DFT results

With DFT (r2SCAN), we obtain for Ge2Pt3Sc2 (Pbam) an elastic constant C44 of 82.7 GPa, an elastic constant C55 of 86.4 GPa and an elastic constant C66 of 87.3 GPa.

With r²SCAN+rVV10, we obtain for C2H4O2N2 (P21/c) an elastic constant C11 of 25.9 GPa, an elastic constant C12 of 10.8 GPa, an elastic constant C13 of 19.2 GPa, an elastic constant C22 of 36.6 GPa, an elastic constant C23 of 28.1 GPa and an elastic constant C33 of 75.6 GPa.

Measurements on FeNaO7P2 (P21/c) find a Néel temperature of 29.2 K (monoclinic, zero applied field, Moessbauer spectroscopy). Calculations on FeNaO7P2 (P21/c) with r²SCAN+U yield an AFM ordering temperature (TN) of 33 K, a MFA critical temperature Tc of 51 K, a Curie–Weiss temperature of -59 K, a magnon bandwidth W of 5.6 meV, a speed of the fastest magnons of 3.6 km s⁻¹ and a minimum magnon velocity v_min of 0.76 km s⁻¹.

Calculations on In3LaPt2 (P6/mmm) with DFT (r2SCAN) yield a Pt–In nearest-neighbor distance of 2.80 Å and a La–Pt nearest-neighbor distance of 3.40 Å.

Calculations on AgMg2Rh2Zn5 (P4/mbm) with DFT (r2SCAN) yield a bare intraband plasma frequency ħω_p of 3.92 eV, a smallest eigenvalue of the unscreened plasma frequency tensor of 3.32 eV, a lowest-energy plasmon of 13.49 eV, a plasmonic FOM (−Re ε/Im ε) at 633 nm of 0.75, a solar absorptance αs (opaque) of 34 % and a daylight transmission at 10 nm thickness of 32 %.

Calculations on B2BaMnO5 (P21/c) with r²SCAN+U yield an electric field gradient Vzz at Ba of 6.91 ×10²¹ V/m², a ηQ(Ba) of 0.67, a magnitude of CQ(Ba) of 39.4 MHz, a highest pure quadrupole resonance frequency of barium of 21.1 MHz, an electric field gradient Vzz at Mn of 4.89 ×10²¹ V/m² and a ηQ(Mn) of 0.26.

With DFT (r2SCAN), we obtain for CaP4Rh6 (P-6m2) an electric field gradient Vzz at Ca of -1.01 ×10²¹ V/m², a ηQ(Ca) of 0.00, a magnitude of CQ(Ca) of 0.995 MHz and a highest pure quadrupole resonance frequency of calcium of 0.213 MHz.

Calculations on BaHgSb2Sr (Cmc21) with hybrid DFT (HSE06) yield a computed direct band gap of 0.60 eV, a computed band-gap energy (incl. SOC) of 0.41 eV and a computed minimum vertical band gap in the presence of SOC of 0.41 eV.

With DFT (r2SCAN), we obtain for In3Pt2Sr3 (C2/m) an avg. Bader charge (Sr) of 1.35 e, an avg. Bader charge (Pt) of -1.30 e and an avg. Bader charge (In) of -0.48 e.

With DFT (r2SCAN), we obtain for Ge2Ir2La4Sn3 (C2/m) a bare intraband plasma frequency ħω_p of 2.70 eV, a smallest eigenvalue of the unscreened plasma frequency tensor of 1.58 eV, a lowest-energy plasmon of 13.82 eV, a solar absorptance αs (opaque) of 50 %, a daylight transmission at 10 nm thickness of 27 % and a width of the hyperbolic region of 0.00 eV.

With DFT (r2SCAN), we obtain for NiRu3Sc4 (P4/mmm) a Sc 3d PDOS at EF (states/eV/Sc atom) of 0.35, a Ni 3d PDOS at EF (states/eV/Ni atom) of 0.22 and a Ru 4d PDOS at EF (states/eV/Ru atom) of 0.29.

Calculations on Ba2CuGe3 (Fmmm) with DFT (r2SCAN) yield a resistivity × MFP, worst axis of 169 ×10⁻¹⁶ Ω m².

Calculations on BaMg5Sb4 (P-3m1) with r²SCAN+rVV10 yield a ⟨V_Bader⟩(Ba) of 29.1 Å³, a ⟨V_Bader⟩(Mg) of 7.7 Å³ and a ⟨V_Bader⟩(Sb) of 55.5 Å³.

Calculations on As2MgNi5 (Immm) with DFT (r2SCAN) yield an ωp of 2.93 eV, an RMS Fermi velocity of 2.82 ×10⁵ m/s, an electrical resistivity times electron MFP of 18.5 ×10⁻¹⁶ Ω m², a ħω_p,min of 2.60 eV, a largest intraband plasma frequency of 3.10 eV and a ρλ along the most favorable axis of 15.9 ×10⁻¹⁶ Ω m².

Calculations on At2Ca2Te (P-3m1) with r²SCAN+rVV10 yield an electric field gradient Vzz at At of 4.00 ×10²¹ V/m² and a ηQ(At) of 0.00.

With r²SCAN+rVV10, we obtain for Bi3CuY5 (P-62m) an atomic volume of 26.4 Å³ per atom.

Calculations on Li2S4SiSn (Cm) with DFT (r2SCAN) yield an energy separation between the two highest valence bands of 0.73 eV.

Calculations on Au3Ca3Pt (C2/m) with DFT (r2SCAN) yield an ωp of 3.38 eV, an RMS Fermi velocity of 5.81 ×10⁵ m/s, an electrical resistivity times electron MFP of 26.5 ×10⁻¹⁶ Ω m², a ħω_p,min of 3.03 eV, a largest intraband plasma frequency of 3.72 eV and a ρλ along the most favorable axis of 22.3 ×10⁻¹⁶ Ω m².

With r²SCAN+rVV10, we obtain for C6H8Cl2N2Pt (P2/c) a formation energy from the elements of -0.23 eV per atom.

With DFT (r2SCAN), we obtain for AlIn5La (P4/mmm) an interband ε2 at 3 eV of 13 and an interband ε2 at 5 eV of 4.8.

Calculations on β-B3BiO6 with r²SCAN shifted to the HSE06 gap yield an E_onset (direct absorption, α = 1/μm) of 5.80 eV, a computed offset of the absorption onset above the band gap of 0.36 eV, an E_onset (direct absorption, α = 10/μm) of 5.86 eV, a direct contribution to the absorption coefficient at 589 nm of 0.00 per μm and an ideal solar conversion efficiency of a 0.5 micron thick PV cell without phonon-assisted absorption of 0.0 %.

Calculations on Co2CuPt9 (P4/mmm) with DFT (r2SCAN) yield a formation energy from the elements of -0.13 eV per atom.

With DFT (r2SCAN), we obtain for IrZn8 (I4/mmm) a ⟨V_Bader⟩(Ir) of 19.9 Å³ and a ⟨V_Bader⟩(Zn) of 13.1 Å³.

Calculations on MoPdPt14 (P4/mmm) with DFT (r2SCAN) yield a number of 4d electrons per molybdenum atom in filled states of 5.0, an EF-referenced center of mass of the occupied Mo 4d partial DOS of -3.55 eV, a number of 4d electrons per palladium atom in filled states of 9.2, an EF-referenced center of mass of the occupied Pd 4d partial DOS of -2.89 eV, a number of 5d electrons per platinum atom in filled states of 8.9 and an EF-referenced center of mass of the occupied Pt 5d partial DOS of -3.48 eV.